First-principles data

Q: What does r2SCAN meta-GGA give for a neutral F vacancy in Cs2NaWF6 (Fm-3m) (30-atom cell, from the pure elements)?
A: The formation energy is 5.61 eV.